DFT results

3C-carborundum (space group F-43m, cubic), Zn substituting for Si (Zn_{Si}), neutral, 2 unpaired electrons, 1e20 defects/cm³, 300 K, relaxation-time approximation by PBEsol (partly with r²SCAN force constants) + T-matrix and Boltzmann transport (remark: the same calculation in r2SCAN missed its lab check; leaves out scattering by the defect's spin or reorientation; may not be converged in the phonon mesh; rough, as its spin state depends on the k-points) -> phonon frequency (below which 50% of the heat is carried) 2.0 THz, phonon mean free path (below which 50% of the heat is carried) 1300 nm